Calculated properties

| crystal | space group | case | theory | remark | result |
|---|---|---|---|---|---|
| Co(CH2CHCH2)(CO)3 on the Co/Si-terminated CoSi(100) surface at an initial Si adatom coverage of 14.1 nm⁻² | - | cell cross-section 1.56 nm^2 | r²SCAN+rVV10//rev-vdW-DF2 | the same calculation in rev-vdW-DF2 missed its lab check on clean surfaces; the slab's lower magnetic state isn't used | E_ad (negative = bound) -0.63 eV |
| bare Si0.5Ge0.5(100), with buckled dimers (p(2×2)) | - | Si atom (in H2ISi; bonded to 2 H and I, and to Ge of the surface) of reacted SiH2I2 (split into H2ISi (on Ge and Si) and I (on Si)), coverage 0.82 per nm² | r²SCAN ΔSCF on r²SCAN+rVV10 geometries | not checked against measurements; one random arrangement of the alloy; other products may be lower; less sure, as electrons probably drifted into a level that the hole pulls down | Si 2p3/2 CLS (reference: Si bonded to 2 H and 2 I in SiH2I2 gas) -2.15 eV; final-state (relaxation) contribution to the Si 2p3/2 binding-energy shift vs Si bound to 2 H and 2 I in gaseous SiH2I2 -2.17 eV |
| am-InGaZnO4 | - | O atom (bonded to 1 In, 1 Ga and 2 Zn; 3.94 Å from the defect) at interstitial H (charge -1; as a hydroxyl; nearest metals Zn at 2.6 Å, Ga at 2.7 Å, In at 2.7 Å, Zn at 2.8 Å and Ga at 2.8 Å) | r2SCAN | not checked against measurements; a learned potential made the glass; metals trap two of the electrons, and in HSE06 such forms are almost never as stable as charge +1; without the cell's charged background, about 0.2 eV higher per unit of positive charge; with the core hole its sign may differ | O 1s binding energy shift in the initial-state approximation, relative to the O mean in the pristine film 0.40 eV; initial-state oxygen 1s core-electron binding energy minus that of the same atom without the defect 0.26 eV |
| O-site Cl dopant in amorphous InGaZnO (In/Ga/Zn = 2/1/1) | - | O site coordinated by one Ga (1.87 Å), two Zn (2.00, 2.09 Å) and one In (2.06 Å) in the pristine host, Fermi level at CBM, relative to ½Cl2 and ½O2 | HSE06 | a learned potential made the glass; not checked against measurements; one site in one model; may include the glass's own relaxation | energy of formation for charge state +1 2.41 eV; energy of formation for charge state -1 3.69 eV |
| Ti(N(CH3)2)2 adsorbed on N/Ti-terminated TiN(100) | - | - | rev-vdW-DF2 | - | minimum bond length from adsorbed-species titanium to surface nitrogen 1.88 angstrom; minimum Ti-Ti bond length between adsorbate and surface 2.90 angstrom; minimum bond length from adsorbed-species nitrogen to surface titanium 2.33 angstrom; d(Ti–N) in the adsorbate 2.07 angstrom; d(C–N) in the adsorbate 1.47 angstrom |
| CH2CNHCH_ads on rhodium (111) | - | - | r²SCAN+rVV10//rev-vdW-DF2 | the same calculation in rev-vdW-DF2 missed its lab check; the slab's lower magnetic state isn't used | formation energy relative to CH4(g), NH3(g) and H2(g) 3.42 eV |
| amorphous SiO2 surface with 4.1 OH groups per nm² | - | band of the antisymmetric C-H stretch of CH3 bonded to N (the 2nd highest in wavenumber of 3 such; one mode per cell) at the reacting site after the step O-H* + O-Hf(C5H5)(NMe2)2* → (O)2Hf(C5H5)(NMe2)* + HNMe2 (earlier: HfCp(NMe2)3 binds at O-H and loses NMe2 as HNMe2), supercell cross-section 1.5 nm² | r²SCAN+rVV10 | not checked against measurements; one small patch, and a learned potential made the glass; the product may have lower forms | surface-normal component of the infrared intensity per cell 5.0 km/mol |
| gallium nitride (GaN) | - | N-site F, most stable geometry for each charge state | DD-r²SCAN | not checked against measurements | minimum eigenvalue of the elastic dipole tensor P(q = +2), electron chemical potential at the VBM (positive for a defect that expands the host) 3.9 eV; intermediate principal component of the defect elastic dipole in charge state +2, Fermi energy at the valence-band maximum, positive for a defect that expands the host 10.4 eV; highest principal component of the elastic dipole tensor, P_max (charge state +2, Fermi level at the valence band maximum, positive for expansion of the host) 10.4 eV |
| interstitial O at the metastable form of the coincidence interface of Al-terminated θ-CuAl2(001) with N-terminated WC-type TaN(0001) | - | most stable interstitial site, one solute atom per 1.08 nm², matched at 3:15 surface cells, rotated by 15°, TaN strained by 0.1% and -3.7% | r2SCAN | not checked against measurements; an idealized interface, with no sites tried inside the TaN; the clean interface may be only metastable; a lower structure may exist | solute segregation energy from a bulk interstitial position in CuAl2 (negative for binding) -0.69 eV |
| adsorbate-free Si(100) with buckled Si-Si dimers in a p(2×2) arrangement | - | C atom (in CH3; bonded to 3 H, and to Si of the surface) of reacted ZnMe2 (split into CH3Zn (on Si) and CH3 (on Si)), at a coverage of 0.85/nm² | r²SCAN+rVV10 | other products may be lower | bonded C–H distance 1.09 angstrom; adsorbate–substrate bond distance d(C–Si) 1.89 angstrom; height h above the top non-H atom of the adsorbate-free slab 1.5 angstrom |
| Gd/Nb co-substituted Pca2₁ HfO2 (Gd on 6.25% of cation sites, Nb on 6.25% of cation sites) | - | zero stress, single Hf28Gd2Nb2O64 SQS cell, homogeneous polarization switching with polar and spacer layers interchanged | r²SCAN+rVV10 | this method missed its lab check; another path to the same state is lower; real films switch at far lower fields | theoretical intrinsic coercivity from the steepest slope of the polarization-reversal path, forward 14.3 MV/cm; intrinsic E_c from the steepest slope of the path (backward) 14.7 MV/cm |
| ZrNiGa | P-62m, #189 | - | PBEsol | not checked against measurements; the lattice has imaginary phonons at 295 K in one or more functionals | total Fermi surface area, summed over both spins 12.6 Å⁻²; average Fermi velocity 3.77 ×10⁵ m/s; density of states at the Fermi level 0.326 states/(eV atom) |